Simulation summary

[r2SCAN+rVV10] Zr(0001) coating on MgO(001) (remark: this method failed its lab check): ideal work of separation (W_sep) = 1.45 J m-2, work of adhesion (lesser of the work of separation and twice the metal surface energy) = 1.45 J m-2, contact angle = 105 deg
[r2SCAN+rVV10 with HSE06 band edges] film of P4/mmm CoPt(101) on Fm-3m Mg2Si(111) (remark: this method failed a lab check: a barrier's change between two metals on one substrate): Ec − EF at the interface = 0.11 eV, EF − Ev at the interface = 0.43 eV
[dielectric-dependent PBE0] GaN with a Ta0.5Y0.5O1.22N0.52 overlayer (remark: a learned potential made the glass): calculated gate dielectric bandgap = 4.157 eV
[r2SCAN+rVV10 with HSE06 band edges] film of Fm-3m Pd(111) on P63/mmc GaSe(0001) (remark: this method failed a lab check: a barrier's change between two metals on one substrate): Ec − EF at the interface = 0.90 eV, EF − Ev at the interface = 0.89 eV
[HSE06 with spin–orbit coupling] In0.875Al0.125As0.6875P0.3125/InP on InP(001): electron barrier from In0.875Al0.125As0.6875P0.3125 into InP = 0.151 eV, hole barrier from In0.875Al0.125As0.6875P0.3125 into InP = 0.339 eV, calculated band gap Eg of In0.875Al0.125As0.6875P0.3125 = 0.894 eV, calculated band gap Eg of InP = 1.384 eV
[r2SCAN+rVV10 with HSE06 band edges] single-layer WSSe (Se side down) contacted by TaN(100) (remark: this method failed a lab check: a barrier's change between two contacts, against spectra): Ec − EF at the interface = 0.433 eV, EF − Ev at the interface = 1.497 eV
[r2SCAN+rVV10] Fm-3m TiC(100) on P63/m Ba4Ta2O9(0001): shortest nearest-neighbor distance across the interface = 3.15 Å, interface dipole = 1.12 eV
[HSE06 with spin–orbit coupling] CdS1−xSex (x = 0.5625)/AlSb heterostructure, pseudomorphic on GaSb(110) (remark: this method failed a lab check: barrier for electrons): electron barrier from CdS0.4375Se0.5625 into AlSb = 1.306 eV
[r2SCAN with HSE06 band edges] Ti3SiC2 on InAs(001) (remark: this method failed a lab check: a barrier's change between two contacts on one III–V crystal; this method failed a lab check: a barrier's change between two nitrides or other such compounds on Si or Ge): Ec − EF at the interface = -0.52 eV, EF − Ev at the interface = 0.77 eV
[r2SCAN+rVV10] Fm-3m BaF2(111)/Pm-3m RuAl(111) junction (remark: an idealized interface; this method failed its lab check): inverse interfacial capacitance density in the static limit = -1.0 m²/F, additional equivalent oxide thickness (EOT) including ionic relaxation = -0.3 Å
[r²SCAN] Sc3Si5 contact on 6H-SiC(0001): interface energy E_int = 1.34 J m-2
[HSE06] Ge in place of Al or Ga at the interface of Al0.5Ga0.5As on GaAs(001), 1.56×10¹⁴ per cm²: relative energy (Ga site in bulk-like GaAs vs. main interface site) = 0.04 eV, ΔE (substituting for Ga in GaAs atomic layer 2, relative to the main interface site) = 0.06 eV, energy change on moving the impurity from the main interface site to the Ga site in the first atomic layer of Al0.5Ga0.5As = 0.00 eV, relative energy (Ga site in bulk-like Al0.5Ga0.5As vs. main interface site) = -0.02 eV